Calculated properties

compound  system  theory  remark  result
gaseous PtBr4⁻  anion of: platinum tetrabromide  ωB97M-V//ωB97X-D3(BJ)  -  spin degeneracy of the electronic ground state 2
gaseous Mo(NH2)⁻  anion of: amidomolybdenum  ωB97M-V//ωB97X-D3(BJ)  -  spin degeneracy of the electronic ground state 5
gaseous As(OMe)  name: methoxoarsenic  ωB97M-V//ωB97X-D3(BJ)  -  spin degeneracy of the electronic ground state 3
gaseous BaMe⁻  anion of: methylbarium  ωB97M-V//ωB97X-D3(BJ)  -  spin degeneracy of the electronic ground state 1
gaseous Hf(NMe2)2(NEtMe)⁺  cation of: bis(dimethylamido)(ethylmethylamido)hafnium  ωB97M-V//ωB97X-D3(BJ)  -  spin degeneracy of the electronic ground state 1
gaseous NiO(OH)⁺  cation of: hydroxooxonickel  ωB97M-V//ωB97X-D3(BJ)  a ground state's spin is unsure  spin degeneracy of the electronic ground state 5
gaseous TaCl3(NEtMe)⁻  anion of: trichloro(ethylmethylamido)tantalum  ωB97M-V//ωB97X-D3(BJ)  a ground state's spin is unsure; spin-contaminated  spin degeneracy of the electronic ground state 1
gaseous Cd(OH)⁺  cation of: hydroxocadmium  ωB97M-V//ωB97X-D3(BJ)  -  spin degeneracy of the electronic ground state 1
gaseous WHF⁻  anion of: fluorohydridotungsten  ωB97M-V//ωB97X-D3(BJ)  a ground state's spin is unsure  spin degeneracy of the electronic ground state 4
gaseous Ru(CO)4(py)  py: pyridine  ωB97M-V//PBE0-D3(BJ)  -  ground-spin-state multiplicity 1
gaseous Sc(MeCp)2⁺  cation of: bis(methylcyclopentadienyl)scandium  ωB97M-V//ωB97X-D3(BJ)  -  spin degeneracy of the electronic ground state 1
gaseous WHCl3⁻  anion of: trichlorohydridotungsten  ωB97M-V//ωB97X-D3(BJ)  -  spin degeneracy of the electronic ground state 4